DFT-PBE run on Hf3Zr4Si (space group Pmm2) finished: formation enthalpy = -0.09 eV atom⁻¹
DFT-PBE run on Hf2TiN3 (space group Immm), -1.6% biaxial strain in the (001) plane finished: atomic volume = 10.9 A^3/atom
DFT-PBEsol run on FeMn5Sn2 (space group Amm2), +1% [010] uniaxial strain finished: calculated Eg = 0.00 eV
SCAN run on Zr2TiPdSi4 (space group Pm), +1.2% biaxial strain in the (010) plane finished: average DOS within approximately ±0.2 eV of the Fermi level = 0.507 states/eV per atom
PET-OMat-S (machine-learned potential) run on HfC (hafnium carbide) (space group P63mc) (remark: doubtful: it relaxed to a cell whose proportions differ from the given one's by over 8%) finished: formation enthalpy = -0.45 eV atom⁻¹; vs experiment: HfC (Fm-3m): formation enthalpy -230.1 kJ/mol, or -1.192 eV/atom (298 K)
PET-MAD-S 1.6 (machine-learned potential) run on C5Ti2V2W (space group R3m), biaxially strained by +2.4% in the (0001) plane, cell otherwise fixed finished: energy difference ΔE with respect to the unstrained lattice = 19.75 meV per atom, average in-plane stress (tensile positive) = 12.98 GPa
DFT-r2SCAN run on Co2SiO4 (space group Fd-3m), +0.8% biaxial strain in the (110) plane finished: average DOS within approximately ±0.4 eV of the Fermi level = 0.553 states/eV per atom, spin polarization ratio near the Fermi energy = -99.93 %, largest atomic spin magnetic moment = 2.683 μ_B; vs experiment: unstrained Co2SiO4 (olivine, Pnma): ordered moment 3.86 μB (single crystal, for Co, 2.5 K, Co1 site (0,0,0), total moment, single-crystal neutron diffraction)
PET-MAD-S 1.6 (machine-learned potential) run on CsF5PbSn (space group Fmmm) finished: formation enthalpy = -2.57 eV atom⁻¹